Simulation summary

Mg<sub>2</sub>Zn<sub>3</sub>Al in R-3m, (0001) plane strained biaxially by +1.6%, remaining dimensions unchanged | DFT (PBEsol) | softest optical mode frequency at q = 0 (negative if unstable): 66.14 1/cm
RuCo<sub>2</sub>Ga in Fm-3m, in the FeCo<sub>2</sub>Ga lattice | hybrid DFT (HSE06) | softest optical mode frequency at q = 0 (negative if unstable): 120.5 1/cm
InGaBAlP<sub>4</sub> in Pm | MACE-MPA-0 (machine-learned potential) | softest optical mode frequency at q = 0 (negative if unstable): 67.62 1/cm
ZrCdGa2 in P4/mmm | SevenNet-l3i5 (machine-learned potential) | softest optical mode frequency at q = 0 (negative if unstable): 91.77 1/cm
Ba<sub>4</sub>SbCl<sub>5</sub> in Immm | DFT (r2SCAN) | softest optical mode frequency at q = 0 (negative if unstable): 40.31 1/cm | average ε<sub>∞</sub>: 3.690 | direction-averaged n(0): 1.921
WPt5 in P-62m, +3% uniaxial strain along [1-100] | DFT (r2SCAN) | softest optical mode frequency at q = 0 (negative if unstable): 66.26 1/cm
Mg5ZnTe6 in P-31m, +2% uniaxial strain along [0001], other dimensions held | DFT (r2SCAN) | softest optical mode frequency at q = 0 (negative if unstable): 25.05 1/cm
NbAgCu<sub>4</sub> in F-43m, in the NbRuCu<sub>4</sub> lattice | DFT (PBEsol) | softest optical mode frequency at q = 0 (negative if unstable): 111.4 1/cm
WC-type ZrSe in P-6m2 | AM05 | softest optical mode frequency at q = 0 (negative if unstable): 238.6 1/cm
Mg3Zn4S5Se2 in R3m | MACE-MPA-0 (machine-learned potential) | softest optical mode frequency at q = 0 (negative if unstable): 29.08 1/cm
SnGeSiO<sub>6</sub> in P312, (0001) plane strained biaxially by -4.5%, remaining dimensions unchanged | hybrid DFT (HSE06) | softest optical mode frequency at q = 0 (negative if unstable): 224.4 1/cm
Ge2SeTe in R3m, +3% uniaxial strain along [1-100], other dimensions held | r2SCAN+rVV10 | softest optical mode frequency at q = 0 (negative if unstable): 48.54 1/cm
Ag<sub>5</sub>H<sub>4</sub>F in R-3m | PET-MAD-S 1.6 (machine-learned potential) | softest optical mode frequency at q = 0 (negative if unstable): -33.43 1/cm
AgC2N3 in Pnma, -3% uniaxial strain along [001] | DFT (r2SCAN) | softest optical mode frequency at q = 0 (negative if unstable): -32.61 1/cm | average ε<sub>∞</sub>: 3.443 | direction-averaged n(0): 1.855
TaO in R-3m | PET-MAD-S 1.6 (machine-learned potential) | softest optical mode frequency at q = 0 (negative if unstable): 171.7 1/cm
Pb<sub>4</sub>CdS<sub>3</sub>Se<sub>2</sub> in I4mm, (110) plane strained biaxially by +2.25%, remaining dimensions unchanged | DFT (PBEsol) | softest optical mode frequency at q = 0 (negative if unstable): -49.12 1/cm